First-principles data

Within GGA-PBEsol, Sr₂TiSnO₆ in Fm3̄m (+2% biaxial strain in the (001) plane, other dimensions held) (remark: doubtful) is found to have an electron effective mass of 3.06 electron masses.
Within GGA-PBE, lanthanum yttrium oxide (LaYO₃) in P3m1 (+2.4% biaxial strain in the (0001) plane) is found to have an electron effective mass of 1.02 electron masses.
AgLi₃H₈N₄ in I4̄ was studied in GGA-PBEsol, where its electron effective mass equals 0.51 electron masses.
Within GGA-PBE, HfZr₂TiO₈ in P4̄2m (-1.5% biaxial strain in the (001) plane) (remark: doubtful) is found to have an electron effective mass of 2.32 electron masses.
YSc₄In₃N₈ in Pm (-1% biaxial strain in the (001) plane) was studied in revPBE, where its electron effective mass equals 0.42 electron masses.
Within PBE+D3(BJ), Sn₃S₅Se in P3m1 (at 1.5 GPa) is found to have an electron effective mass of 0.32 electron masses.
BaZnOSe in Pm was studied in PW91, where its electron effective mass equals 0.37 electron masses.
Within rVV10, β-magnesium chloride (+0.5% biaxial strain in the (0001) plane) is found to have an electron effective mass of 0.36 electron masses.
Within WC, Li₂TaNbO₆ in C2 (+1.5% uniaxial strain along [010]) is found to have an electron effective mass of 1.88 electron masses.
Within r²SCAN, Ba₂ZrSnO₆ in P4/mmm is found to have an electron effective mass of 0.32 electron masses.
Within r²SCAN, LaLuAl₂O₆ in R32 is found to have an electron effective mass of 1.48 electron masses.
Mg3ScGaO6 in R3m (+2.25% shear strain between [1-100] and [0001]) was studied in GGA-PBE, where its electron effective mass equals 0.48 electron masses.